Relaxed structures from a DFT study of these cases:
- an O vacancy with added F near the interface of amorphous HfO2 on amorphous SiO2 (model 2)
- an O vacancy near the interface of amorphous HfO2 on amorphous SiO2 (model 2)

They can include metastable forms and reference structures, such as a clean host or a free molecule. Learned potentials proposed many of the starting structures, and made any amorphous part.

A periodic cell (FHf40O149Si35, charge +1), relaxed in HSE06:
225
Lattice="11 0 0 0 11 0 0 0 24.807" pbc="T T T"
O 3.128 1.667 0.003
Hf 7.725 1.769 0.288
O 4.954 9.389 0.435
O 2.427 9.889 0.44
O 7.242 8.05 0.476
Hf 1.411 0.728 0.662
O 0.75 7.66 0.704
O 8.727 3.328 1.029
Hf 6.655 4.511 1.08
O 5.334 6.161 1.162
Hf 8.635 9.277 1.248
O 4.554 3.836 1.437
Hf 10.539 4.198 1.463
Hf 4.526 1.86 1.603
O 0.297 2.211 1.632
Hf 3.377 5.538 1.626
O 8.225 0.212 1.694
Hf 5.404 8.039 1.818
O 6.534 2.253 1.983
O 3.379 7.75 1.957
Hf 1.561 8.694 2.143
O 1.558 4.492 2.155
O 0.665 10.658 2.226
O 9.871 8.521 2.498
O 2.75 1.253 2.579
O 7.4 5.241 2.679
O 6.801 9.229 2.844
O 5.11 0.329 2.899
O 10.26 5.489 2.987
Hf 7.067 0.373 3.334
Hf 0.668 1.39 3.519
O 1.143 7.265 3.598
O 3.248 5.668 3.667
O 5.425 7.18 3.915
Hf 1.251 5.171 4.009
Hf 10.1 7.303 4.016
O 2.293 9.642 4.151
Hf 3.613 0.201 4.291
O 10.996 3.19 4.365
Hf 7.166 5.523 4.556
O 7.546 1.775 4.69
O 10.188 0.766 4.756
O 8.233 7.288 4.823
O 7.876 10.144 4.899
O 1.983 1.324 5.039
O 5.487 4.419 5.002
Hf 6.456 8.605 4.993
O 4.454 1.885 5.088
O 4.957 9.992 5.249
O 10.708 8.883 5.272
O 8.071 4.056 5.439
Hf 4.242 5.996 5.404
O 10.96 5.969 5.486
Hf 9.424 2.59 5.636
O 2.419 4.524 5.638
Hf 1.658 8.944 5.927
Hf 6.175 2.676 5.964
O 6.252 6.65 6.146
Hf 9.458 10.372 6.092
Hf 2.907 2.727 6.223
O 3.047 7.477 6.209
O 2.8 10.379 6.867
O 6.332 8.911 7.029
O 6.045 0.905 7.051
O 8.918 1.083 7.096
O 9.982 3.803 7.224
O 4.537 3.145 7.268
Hf 0.065 5.55 7.376
O 8.889 8.951 7.509
O 0.315 10.099 7.472
Hf 4.867 10.246 7.503
O 4.388 5.688 7.657
Hf 7.469 7.347 7.73
O 0.992 7.523 7.729
O 1.835 2.159 7.791
O 7.152 3.24 7.786
O 9.415 6.509 8.056
O 1.828 5.02 8.236
Hf 2.978 6.852 8.325
Hf 1.728 0.183 8.636
Hf 7.285 1.228 8.71
Hf 10.47 8.565 8.665
Hf 5.33 4.148 8.826
O 7.043 5.515 8.84
O 3.938 8.624 8.781
Hf 8.73 4.24 8.937
O 3.635 0.526 9.047
O 6.082 10.573 9.104
Hf 1.499 3.402 9.484
O 10.712 4.596 9.476
O 7.157 8.038 9.507
O 5.867 2.34 9.725
O 8.837 2.402 9.718
O 0.519 1.535 9.768
O 3.493 3.481 9.988
O 1.725 9.606 10.071
O 10.256 9.987 10.139
O 8.035 0.099 10.367
O 2.908 6.751 10.393
O 10.807 7.454 10.381
O 5.176 5.32 10.506
Hf 9.848 0.877 10.794
Hf 4.421 1.339 10.784
O 8.718 5.356 10.831
Hf 3.515 8.705 10.823
Hf 6.569 9.572 10.771
Hf 6.831 6.449 10.938
O 1.427 4.51 11.245
O 4.628 10.333 11.216
Hf 10.676 5.65 11.274
O 5.343 7.946 11.262
Hf 3.445 5.01 11.603
Hf 0.307 9.047 11.722
O 2.691 1.636 11.775
O 7.949 8.052 11.8
F 9.879 3.301 12.047
O 0.376 0.372 12.208
O 5.934 1.273 12.155
O 2.18 9.037 12.645
O 8.618 1.322 12.713
O 0.352 7.108 12.739
O 4.719 3.975 12.798
O 6.538 5.896 12.818
Si 1.636 1.178 12.898
O 7.216 10.104 12.861
O 9.8 9.415 12.975
Si 7.073 0.723 13.063
O 7.424 3.535 13.107
Si 8.318 8.854 13.131
Si 8.827 2.867 13.225
O 2.713 5.975 13.233
Si 6.1 4.497 13.437
O 1.107 2.453 13.746
O 0.273 4.934 13.725
Si 1.267 6.264 13.825
O 2.366 0.235 13.993
Si 2.336 9.646 14.177
O 9.693 3.053 14.546
O 7.978 8.142 14.511
O 6.914 1.043 14.617
Si 0.259 3.532 14.56
O 3.696 9.03 14.739
O 6.067 4.503 15.051
O 1.094 9.313 15.175
O 1.283 6.804 15.352
O 8.332 5.78 15.678
O 5.929 9.896 15.775
Si 6.092 0.483 15.885
Si 8.49 7.397 15.852
O 4.611 1.133 15.994
O 0.772 3.871 16.029
O 10.004 7.855 16.049
Si 0.588 8.074 16.111
Si 4.618 8.987 16.05
Si 7.14 4.795 16.215
O 5.109 7.489 16.326
O 7.7 3.409 16.817
O 2.649 2.469 17.046
O 7.585 7.817 17.127
O 6.932 0.918 17.185
O 3.805 9.522 17.328
Si 4.092 1.861 17.357
Si 1.379 3.366 17.437
O 6.388 5.517 17.444
Si 6.165 7.099 17.495
O 0.929 8.281 17.678
Si 6.845 2.429 17.777
O 5.278 2.881 17.781
O 0.162 2.606 18.203
O 1.917 4.522 18.445
O 3.941 0.817 18.576
Si 3.597 10.262 18.751
O 5.579 7.514 18.9
Si 0.828 9.079 19.106
O 7.445 2.387 19.244
O 2.08 10.073 19.193
O 10.541 10.056 19.229
O 9.601 4.335 19.538
Si 10.588 3.038 19.663
O 4.545 9.672 19.902
Si 2.059 4.415 20.071
O 8.166 10.93 20.123
Si 5.213 8.263 20.264
Si 8.16 1.515 20.383
O 9.743 1.889 20.389
O 0.815 8.107 20.397
Si 9.471 10.017 20.442
O 3.504 3.861 20.52
O 7.845 6.227 20.501
O 9.035 8.483 20.488
O 0.889 3.396 20.563
Si 9.06 5.197 20.804
O 1.841 5.833 20.755
O 4.267 7.309 21.144
O 6.548 8.526 21.105
Si 7.9 7.673 21.248
O 10.288 6.086 21.293
Si 0.712 6.81 21.355
O 5.943 4.114 21.604
O 7.376 1.907 21.734
Si 4.364 3.949 21.883
O 10.056 10.408 21.894
O 8.546 4.213 21.981
Si 7.196 3.407 22.338
O 4.201 2.478 22.604
O 3.92 5.279 22.718
Si 4.304 6.878 22.705
O 8.228 7.53 22.829
O 0.947 7.076 22.922
O 3.884 10.744 23.197
O 5.782 6.961 23.322
Si 9.995 10.833 23.444
O 3.483 8.075 23.468
Si 4.235 1.26 23.648
O 0.401 0.507 23.85
O 8.834 0.907 23.766
O 6.898 3.259 23.927
Si 7.236 7.016 23.995
Si 3.688 9.479 24.262
Si 0.981 6.473 24.437
O 9.664 9.602 24.456
O 7.664 5.628 24.614
O 5.53 1.214 24.66
O 10.894 5.283 24.704
O 2.433 5.845 24.764

A periodic cell (FHf40O149Si35, charge +1), relaxed in HSE06:
225
Lattice="11 0 0 0 11 0 0 0 24.807" pbc="T T T"
O 3.111 1.67 0.049
Hf 7.701 1.745 0.314
O 7.232 8.062 0.465
O 4.947 9.398 0.455
O 2.416 9.881 0.466
Hf 1.395 0.709 0.684
O 0.76 7.625 0.682
O 8.702 3.316 1.042
Hf 6.664 4.523 1.058
O 5.334 6.153 1.149
Hf 8.657 9.25 1.243
O 4.587 3.81 1.461
Hf 10.541 4.153 1.468
Hf 3.387 5.507 1.631
O 8.233 0.171 1.702
Hf 4.517 1.827 1.652
O 0.277 2.168 1.661
Hf 5.394 8.027 1.821
O 6.534 2.153 2.039
O 3.374 7.721 1.959
Hf 1.544 8.655 2.136
O 1.566 4.449 2.153
O 0.645 10.617 2.236
O 9.888 8.47 2.489
O 2.737 1.211 2.617
O 7.392 5.212 2.685
O 5.083 0.254 2.92
O 6.805 9.184 2.854
O 10.26 5.436 2.989
Hf 7.052 0.323 3.335
Hf 0.662 1.325 3.553
O 1.144 7.211 3.578
O 3.255 5.631 3.671
O 5.416 7.143 3.927
Hf 1.256 5.131 4.005
Hf 10.107 7.255 4.015
O 2.281 9.595 4.168
Hf 3.612 0.14 4.337
O 10.979 3.119 4.369
Hf 7.183 5.458 4.57
O 7.528 1.695 4.719
O 10.215 0.681 4.83
O 8.239 7.23 4.819
O 7.905 10.075 4.901
O 5.489 4.377 5.007
Hf 6.487 8.543 4.99
O 1.98 1.277 5.069
O 4.451 1.854 5.075
O 10.717 8.819 5.282
O 4.985 9.932 5.281
O 8.082 3.981 5.448
Hf 4.246 5.963 5.411
O 10.964 5.921 5.477
O 2.418 4.496 5.637
Hf 9.436 2.503 5.665
Hf 1.654 8.913 5.946
Hf 6.17 2.635 5.956
Hf 9.449 10.268 6.141
Hf 2.908 2.701 6.213
O 6.261 6.586 6.158
O 3.02 7.429 6.228
O 2.858 10.361 6.837
O 6.426 8.86 7.022
O 6.002 0.87 7.082
O 8.863 0.964 7.124
O 10.076 3.648 7.223
O 4.531 3.102 7.268
Hf 0.05 5.476 7.365
O 0.362 10.122 7.448
Hf 4.927 10.166 7.506
O 9.026 8.793 7.62
O 4.372 5.644 7.674
Hf 7.49 7.241 7.748
O 1.868 2.139 7.804
O 7.137 3.167 7.777
O 0.938 7.459 7.779
O 9.236 6.138 7.924
O 1.828 4.962 8.243
Hf 2.945 6.793 8.334
Hf 1.792 0.201 8.571
Hf 7.271 1.197 8.695
O 3.921 8.596 8.772
Hf 10.622 8.7 8.839
Hf 5.282 4.081 8.854
Hf 8.704 4.217 8.899
O 6.967 5.405 8.887
O 3.674 0.446 9.098
O 6.257 10.429 9.076
Hf 1.466 3.386 9.524
O 10.691 4.6 9.471
O 7.123 7.875 9.542
O 8.841 2.299 9.619
O 5.846 2.269 9.741
O 0.599 1.469 9.777
O 3.467 3.398 10.04
O 1.554 9.495 9.952
O 10.099 10.078 10.284
O 2.866 6.749 10.401
O 10.663 7.431 10.449
O 5.117 5.248 10.545
O 7.806 0.266 10.769
Hf 3.414 8.7 10.788
Hf 6.468 9.355 10.774
Hf 9.954 1.111 10.918
Hf 4.375 1.338 10.857
O 8.652 5.215 10.851
Hf 6.798 6.303 10.979
O 1.443 4.545 11.23
O 4.625 10.294 11.199
Hf 10.603 5.516 11.338
O 5.219 7.855 11.26
F 10.383 2.997 11.664
Hf 3.4 5.005 11.669
Hf 0.16 9.037 11.833
O 2.664 1.599 11.868
O 7.823 7.995 11.87
O 0.389 0.291 12.284
Si 7.242 0.635 12.272
O 5.855 1.358 12.274
O 2.121 9.021 12.614
O 8.606 1.399 12.778
O 0.244 7.048 12.784
O 4.623 3.972 12.904
O 6.493 5.804 12.851
O 7.101 10.105 12.869
Si 1.615 1.133 12.993
O 9.673 9.363 13.081
Si 8.169 8.844 13.19
O 2.585 5.91 13.294
O 7.311 3.497 13.521
Si 5.991 4.479 13.591
O 0.1 4.828 13.676
O 1.042 2.372 13.85
Si 1.121 6.162 13.862
O 2.367 0.178 14.061
Si 8.22 2.342 14.103
Si 2.358 9.582 14.162
Si 0.097 3.437 14.569
O 7.811 8.159 14.578
O 9.598 2.843 14.733
O 3.761 9.009 14.668
O 7.293 1.232 14.84
O 5.843 4.702 15.192
O 1.141 9.192 15.163
O 1.127 6.671 15.398
O 8.232 5.83 15.743
O 5.962 10.075 15.661
Si 6.206 0.641 15.894
O 4.74 1.352 15.905
Si 8.423 7.445 15.896
O 0.672 3.898 15.996
O 9.94 7.921 15.992
Si 4.707 9.09 15.967
Si 0.533 8.011 16.112
Si 7.006 4.893 16.29
O 5.23 7.612 16.295
O 7.558 3.458 16.804
O 2.634 2.543 16.914
O 7.616 7.889 17.232
O 3.873 9.603 17.243
O 6.854 0.969 17.337
Si 4.078 1.959 17.276
Si 1.352 3.401 17.372
O 6.354 5.614 17.571
Si 6.169 7.204 17.552
O 0.852 8.226 17.683
Si 6.765 2.506 17.863
O 5.204 2.969 17.87
O 0.162 2.631 18.182
O 1.923 4.529 18.401
O 3.856 0.879 18.453
Si 3.593 10.317 18.666
O 5.495 7.629 18.908
Si 0.81 9.073 19.088
O 2.083 10.041 19.087
O 10.547 10.082 19.227
O 7.432 2.502 19.3
O 9.596 4.374 19.523
Si 10.589 3.078 19.638
O 4.531 9.8 19.871
Si 2.063 4.435 20.027
O 8.17 10.989 20.094
Si 5.169 8.384 20.276
Si 8.164 1.568 20.389
O 9.747 1.934 20.377
O 0.809 8.146 20.413
Si 9.462 10.059 20.427
O 0.889 3.43 20.537
O 3.498 3.876 20.511
O 7.824 6.269 20.487
O 9.006 8.529 20.468
O 1.835 5.864 20.686
Si 9.042 5.235 20.788
O 6.526 8.591 21.099
O 4.217 7.437 21.158
Si 7.872 7.72 21.229
O 10.274 6.122 21.273
Si 0.713 6.819 21.335
O 5.925 4.114 21.63
O 7.397 1.924 21.76
Si 4.341 3.972 21.884
O 10.034 10.44 21.889
O 8.525 4.254 21.969
Si 7.194 3.425 22.355
O 4.157 2.514 22.639
O 3.898 5.33 22.673
Si 4.281 6.926 22.694
O 8.206 7.566 22.809
O 0.97 7.022 22.909
O 3.865 10.766 23.227
O 5.765 6.99 23.301
Si 9.988 10.831 23.45
O 3.46 8.089 23.505
Si 4.207 1.288 23.676
O 8.819 0.888 23.799
O 0.394 0.503 23.861
O 6.903 3.261 23.945
Si 7.22 7.042 23.974
Si 3.679 9.493 24.287
Si 0.992 6.427 24.428
O 9.677 9.581 24.447
O 7.651 5.65 24.59
O 5.511 1.235 24.679
O 10.903 5.239 24.706
O 2.443 5.799 24.767

A periodic cell (FHf40O149Si35, net moment 1 μB), relaxed in HSE06:
225
Lattice="11 0 0 0 11 0 0 0 24.807" pbc="T T T"
Hf 7.742 1.751 0.304
O 4.972 9.36 0.436
O 7.268 8.011 0.489
O 2.441 9.887 0.451
Hf 1.413 0.724 0.671
O 0.768 7.657 0.693
O 8.758 3.301 0.993
Hf 6.619 4.482 1.039
O 5.336 6.161 1.161
Hf 8.625 9.261 1.306
O 4.526 3.837 1.393
Hf 10.551 4.187 1.453
Hf 4.519 1.858 1.591
O 0.305 2.204 1.633
Hf 3.376 5.548 1.624
O 8.239 0.223 1.714
O 6.517 2.285 1.946
Hf 5.423 8.028 1.852
O 3.387 7.751 1.964
O 1.569 4.487 2.141
Hf 1.552 8.692 2.152
O 0.676 10.661 2.232
O 9.963 8.548 2.486
O 2.754 1.258 2.567
O 7.395 5.152 2.631
O 6.872 9.225 2.796
O 5.112 0.319 2.873
O 10.276 5.476 2.965
Hf 7.059 0.333 3.351
Hf 0.672 1.382 3.533
O 1.168 7.249 3.588
O 3.259 5.652 3.663
O 5.436 7.16 3.923
Hf 1.264 5.16 4.003
Hf 10.114 7.29 3.994
O 2.281 9.644 4.16
Hf 3.633 0.189 4.29
O -0.001 3.186 4.361
Hf 7.15 5.502 4.496
O 8.226 7.227 4.588
O 7.542 1.764 4.676
O 10.196 0.76 4.77
O 7.87 10.15 4.908
O 1.994 1.32 5.037
O 5.462 4.399 4.985
O 4.457 1.884 5.079
Hf 6.513 8.564 5.092
O 10.675 8.852 5.312
O 4.98 10.049 5.261
O 8.048 4.038 5.418
Hf 4.267 6.011 5.393
O 10.966 5.969 5.47
Hf 9.417 2.59 5.631
O 2.411 4.515 5.634
Hf 6.18 2.687 5.948
Hf 1.644 8.944 5.939
O 6.294 6.607 6.119
Hf 9.435 10.364 6.113
Hf 2.913 2.728 6.217
O 3.039 7.478 6.204
O 2.77 10.379 6.883
O 6.063 0.923 7.051
O 8.918 1.111 7.092
O 6.131 8.863 7.128
O 9.958 3.844 7.211
O 4.54 3.152 7.267
Hf 0.061 5.585 7.368
O 0.304 10.11 7.482
Hf 4.83 10.299 7.499
O 4.4 5.711 7.649
O 8.838 9.086 7.629
Hf 7.459 7.415 7.684
O 0.998 7.546 7.732
O 1.818 2.173 7.782
O 7.149 3.256 7.783
O 9.446 6.607 8.033
O 1.825 5.042 8.226
Hf 2.98 6.871 8.317
Hf 1.705 0.195 8.644
Hf 7.278 1.249 8.711
Hf 10.451 8.582 8.672
Hf 5.342 4.175 8.811
O 7.054 5.528 8.849
O 3.878 8.649 8.812
Hf 8.721 4.251 8.928
O 3.607 0.56 9.048
O 6.04 10.633 9.131
Hf 1.494 3.425 9.464
O 10.706 4.631 9.455
O 7.137 8.068 9.523
O 5.864 2.371 9.73
O 8.833 2.423 9.722
O 0.51 1.559 9.773
O 3.477 3.499 9.984
O 1.712 9.646 10.109
O 10.251 10.008 10.161
O 8.03 0.118 10.371
O 2.893 6.752 10.399
O 10.807 7.479 10.39
O 5.168 5.339 10.497
Hf 9.842 0.895 10.797
Hf 4.421 1.343 10.772
O 8.721 5.368 10.832
Hf 3.504 8.71 10.831
Hf 6.559 9.587 10.759
Hf 6.83 6.475 10.908
O 1.41 4.517 11.242
O 4.603 10.345 11.229
Hf 10.669 5.671 11.257
O 5.334 7.962 11.28
Hf 3.437 5.017 11.587
Hf 0.299 9.065 11.728
O 2.707 1.647 11.795
O 7.962 8.055 11.806
O 5.937 1.28 12.149
F 9.882 3.305 12.055
O 0.372 0.399 12.222
O 8.617 1.328 12.721
O 0.338 7.11 12.747
O 2.161 9.038 12.669
O 4.722 3.991 12.788
O 6.549 5.909 12.804
Si 1.642 1.191 12.904
O 7.213 10.108 12.866
O 9.799 9.431 12.999
Si 7.072 0.725 13.055
O 7.428 3.544 13.118
Si 8.319 8.861 13.131
Si 8.83 2.873 13.229
O 2.706 5.974 13.234
Si 6.103 4.517 13.419
O 1.123 2.464 13.767
O 0.271 4.938 13.751
Si 1.262 6.269 13.823
O 2.36 0.243 14.007
Si 2.322 9.655 14.188
O 7.979 8.154 14.52
O 6.904 1.046 14.611
O 9.696 3.049 14.552
Si 0.261 3.535 14.572
O 3.682 9.035 14.752
O 6.062 4.521 15.039
O 1.087 9.33 15.2
O 1.282 6.815 15.352
O 8.332 5.785 15.681
O 5.927 9.891 15.774
Si 6.093 0.478 15.877
Si 8.487 7.403 15.854
O 4.612 1.126 16.005
O 0.762 3.863 16.05
O 10 7.859 16.071
Si 0.586 8.077 16.116
Si 4.615 8.985 16.051
Si 7.136 4.798 16.202
O 5.104 7.486 16.324
O 7.697 3.409 16.797
O 2.665 2.477 17.055
O 7.577 7.814 17.132
O 6.94 0.91 17.175
O 3.815 9.519 17.339
Si 4.101 1.856 17.368
Si 1.384 3.357 17.448
O 6.385 5.511 17.439
Si 6.158 7.092 17.493
O 0.936 8.273 17.684
Si 6.861 2.421 17.767
O 5.292 2.868 17.795
O 0.183 2.579 18.22
O 1.914 4.515 18.458
O 3.94 0.814 18.587
Si 3.606 10.256 18.761
O 5.561 7.498 18.897
Si 0.836 9.068 19.112
O 7.489 2.373 19.22
O 10.553 10.047 19.241
O 2.09 10.06 19.206
O 9.62 4.314 19.541
Si 10.604 3.017 19.677
O 4.559 9.667 19.907
Si 2.068 4.403 20.083
O 8.18 10.912 20.117
Si 5.215 8.249 20.267
Si 8.175 1.496 20.376
O 9.759 1.868 20.402
O 0.822 8.09 20.395
O 3.517 3.854 20.52
O 7.855 6.204 20.498
O 9.042 8.46 20.475
Si 9.479 9.996 20.452
O 0.904 3.378 20.578
Si 9.07 5.174 20.806
O 1.849 5.819 20.767
O 4.266 7.305 21.149
O 6.56 8.506 21.088
Si 7.91 7.652 21.245
O 10.295 6.068 21.29
Si 0.717 6.798 21.36
O 5.955 4.099 21.596
O 7.368 1.889 21.709
Si 4.379 3.935 21.886
O 10.052 10.373 21.908
O 8.557 4.182 21.973
Si 7.202 3.381 22.335
O 4.211 2.458 22.592
O 3.942 5.268 22.717
Si 4.309 6.874 22.714
O 8.236 7.517 22.823
O 0.946 7.076 22.92
O 3.888 10.722 23.197
O 5.79 6.977 23.313
O 3.48 8.066 23.471
Si 9.975 10.812 23.461
Si 4.235 1.24 23.644
O 8.823 0.903 23.739
O 0.387 0.475 23.867
O 6.895 3.222 23.913
Si 7.244 7.004 23.996
Si 3.699 9.463 24.278
Si 0.989 6.468 24.436
O 9.614 9.599 24.476
O 7.647 5.59 24.566
O 5.523 1.191 24.656
O 10.902 5.278 24.69
O 2.443 5.84 24.746
O 3.122 1.661 24.791

A periodic cell (FHf40O150Si35, charge -1), relaxed in r2SCAN:
226
Lattice="11 0 0 0 11 0 0 0 24.807" pbc="T T T"
O 3.11 1.72 0.021
Hf 7.705 1.792 0.322
O 7.255 8.065 0.499
O 4.965 9.436 0.454
O 2.432 9.935 0.465
Hf 1.403 0.765 0.685
O 0.758 7.704 0.652
O 8.717 3.357 1.035
Hf 6.63 4.54 1.071
O 5.316 6.195 1.135
Hf 8.619 9.292 1.329
O 4.533 3.87 1.42
Hf 10.533 4.24 1.431
Hf 4.51 1.891 1.631
O 0.28 2.244 1.645
Hf 3.351 5.578 1.588
O 8.223 0.248 1.745
Hf 5.394 8.06 1.824
O 3.362 7.77 1.937
O 6.514 2.29 2.022
O 1.548 4.515 2.125
Hf 1.524 8.708 2.13
O 0.648 10.681 2.24
O 9.926 8.53 2.51
O 2.738 1.282 2.596
O 7.371 5.282 2.669
O 6.824 9.237 2.85
O 5.095 0.321 2.889
O 10.239 5.488 2.979
Hf 7.048 0.383 3.371
Hf 0.66 1.405 3.536
O 3.261 5.664 3.643
O 1.153 7.242 3.558
O 5.402 7.218 3.908
Hf 1.264 5.165 4
Hf 10.119 7.299 4.033
O 2.289 9.635 4.153
Hf 3.606 0.191 4.302
O 0.025 3.208 4.391
Hf 7.185 5.53 4.559
O 7.547 1.79 4.707
O 10.197 0.767 4.774
O 8.242 7.307 4.794
O 7.893 10.151 4.919
O 1.977 1.313 5.049
O 5.508 4.429 5.008
Hf 6.466 8.609 5.006
O 4.454 1.892 5.069
O 4.982 10.009 5.237
O 10.723 8.881 5.269
O 8.137 4.087 5.409
Hf 4.245 6.011 5.389
O 10.985 5.974 5.488
O 2.441 4.534 5.624
Hf 9.445 2.594 5.662
Hf 6.172 2.675 5.971
Hf 1.663 8.963 5.955
O 6.264 6.674 6.133
Hf 9.479 10.36 6.132
Hf 2.9 2.73 6.218
O 3.052 7.49 6.189
O 2.828 10.403 6.846
O 6.355 8.934 7.036
O 6.048 0.907 7.051
O 8.921 1.077 7.103
O 10.027 3.79 7.225
O 4.527 3.133 7.267
Hf 0.076 5.557 7.392
O 8.932 8.936 7.547
O 0.335 10.118 7.465
Hf 4.875 10.253 7.524
O 4.39 5.688 7.626
O 1.002 7.531 7.737
O 1.829 2.157 7.774
O 7.154 3.263 7.752
Hf 7.478 7.359 7.755
O 9.392 6.459 8.044
O 1.844 5.011 8.225
Hf 2.987 6.854 8.325
Hf 1.724 0.183 8.651
Hf 7.308 1.233 8.722
Hf 5.336 4.15 8.812
O 7.018 5.538 8.802
O 3.956 8.625 8.761
Hf 10.505 8.57 8.763
Hf 8.729 4.282 8.936
O 3.64 0.532 9.053
O 6.089 10.581 9.124
Hf 1.502 3.395 9.481
O 10.722 4.596 9.492
O 7.151 8.067 9.52
O 8.841 2.411 9.645
O 5.888 2.355 9.719
O 0.548 1.528 9.771
O 3.513 3.454 9.963
O 1.698 9.549 10.006
O 10.249 10.002 10.191
O 8.056 0.13 10.381
O 2.926 6.738 10.374
O 10.747 7.405 10.42
O 5.179 5.329 10.479
Hf 4.425 1.362 10.8
O 8.658 5.36 10.789
Hf 3.498 8.699 10.828
Hf 6.563 9.601 10.812
Hf 9.856 0.979 10.85
Hf 6.829 6.456 10.941
O 1.488 4.475 11.241
O 4.596 10.341 11.217
O 5.328 7.96 11.271
Hf 10.635 5.405 11.414
Hf 3.471 4.992 11.597
Hf 0.263 8.975 11.748
O 2.703 1.632 11.806
O 7.921 8.059 11.818
O 9.991 3.316 11.923
O 5.964 1.239 12.131
O 0.392 0.349 12.224
O 2.185 8.973 12.607
O 8.642 1.316 12.716
O 4.753 3.901 12.735
O 0.353 7.019 12.74
O 6.504 5.878 12.809
Si 1.649 1.138 12.93
O 7.234 10.114 12.899
O 7.458 3.516 13.027
O 9.803 9.351 13.038
Si 7.108 0.749 13.081
Si 8.934 2.928 13.07
O 2.762 5.956 13.22
Si 8.302 8.833 13.166
Si 6.135 4.433 13.392
O 0.338 4.863 13.702
O 1.15 2.377 13.85
Si 1.305 6.212 13.825
O 2.407 0.152 13.973
Si 2.345 9.563 14.163
O 9.664 3.054 14.508
O 7.936 8.084 14.523
O 6.879 1.072 14.626
Si 0.235 3.473 14.571
O 3.707 8.94 14.728
O 6.076 4.413 15.011
O 1.092 9.183 15.107
O 1.333 6.7 15.36
O 8.327 5.703 15.648
O 5.936 9.864 15.713
Si 8.509 7.321 15.838
Si 6.072 0.452 15.878
O 4.586 1.087 16.014
O 10.03 7.758 15.969
Si 4.635 8.947 16.043
O 0.69 3.852 16.057
Si 0.623 7.975 16.123
Si 7.137 4.715 16.19
O 5.146 7.456 16.341
O 7.683 3.334 16.82
O 2.662 2.534 16.999
O 7.632 7.737 17.139
O 6.91 0.843 17.199
O 3.859 9.506 17.325
Si 4.045 1.825 17.367
Si 1.36 3.362 17.443
O 6.383 5.451 17.415
Si 6.199 7.04 17.506
F 1.199 10.412 17.642
O 0.933 8.059 17.692
Si 6.839 2.355 17.797
O 5.269 2.8 17.828
O 0.183 2.579 18.255
O 1.897 4.532 18.442
O 3.778 0.805 18.581
Si 3.669 10.211 18.779
O 5.649 7.43 18.939
Si 0.937 9.267 18.894
O 7.478 2.32 19.251
O 10.623 10.18 19.339
O 9.595 4.309 19.554
O 2.396 9.669 19.552
Si 10.607 3.029 19.706
O 4.9 9.789 19.75
Si 2.055 4.474 20.069
O 0.678 8.14 20.249
Si 5.318 8.322 20.235
O 8.212 10.9 20.217
Si 8.188 1.485 20.427
O 9.764 1.901 20.477
O 3.512 3.912 20.515
O 7.866 6.206 20.539
O 9.071 8.461 20.464
Si 9.547 9.988 20.49
O 0.901 3.444 20.599
O 1.87 5.902 20.734
Si 9.096 5.185 20.828
O 4.277 7.479 21.139
O 6.615 8.514 21.149
Si 0.704 6.918 21.246
O 10.328 6.059 21.311
Si 7.965 7.663 21.263
O 5.962 4.143 21.607
O 7.366 1.913 21.755
Si 4.375 4.015 21.873
O 8.571 4.208 22.02
O 10.051 10.335 21.991
Si 7.205 3.417 22.35
O 4.197 2.553 22.633
O 3.951 5.371 22.68
Si 4.325 6.975 22.675
O 0.948 7.154 22.854
O 8.291 7.541 22.856
O 3.881 10.8 23.216
O 5.801 7.041 23.317
O 3.486 8.124 23.498
Si 9.979 10.834 23.503
Si 4.223 1.322 23.665
O 8.809 0.914 23.806
O 0.379 0.544 23.887
O 6.885 3.273 23.941
Si 7.256 7.053 23.995
Si 3.693 9.53 24.281
Si 0.969 6.529 24.355
O 7.647 5.644 24.607
O 9.66 9.631 24.554
O 5.515 1.252 24.689
O 10.874 5.341 24.672
O 2.41 5.868 24.719
